Computed values

Formula & Case & Method & Bond order (Wiberg) of the Ga–O linkage to the departing fragment & IAO partial charge of the central Ga [e] & IAO partial charge of the leaving oxygen atom [e] & Wiberg index for the partially formed Ga-O bond \\
\hline
first transition state in the aqueous cleavage of the Ga-O bond of Ga(OH)2(H2O)-OSi(OH)3 (a cluster model of a silicate of Ga) by H3PO4 & 3 further explicit waters, etchant at 1 mol/L, a path on which the metal first binds the new group; at this point: Ga-O forms and H transfer & ωB97M-V/SMD//B3LYP-D4 & 0.63 & 1.40 & -1.01 & 0.05 \\